{"formula": "CHA-BPO4 with a Brønsted acid site formed by Si substitution", "xc": "The DFT code (rVV10)", "binding of NH3 [kJ/mol]": 164, "binding of H2O [kJ/mol]": 94.4, "binding of PH3 [kJ/mol]": 63.3, "largest sphere that passes [Å]": 2.6}
{"formula": "InOOH-type scandium oxyhydroxide", "observed": "ScO(OH) (orthorhombic, Cmcm): density = 3020 kg/m³", "xc": "r2SCAN+rVV10", "density [g/cm³]": 3.45, "cohesive energy [eV/atom]": 5.92}
{"formula": "Ac1 Al1 Ge1(1 0 1) surface", "sg": "Imma, no. 74", "xc": "r²SCAN", "work function [eV]": 2.26}
{"formula": "Si: the Si(001) surface with 1 Al, 2 O and 1 H added, structure 67bb99", "xc": "r²SCAN", "energy from the start [eV]": 0.25}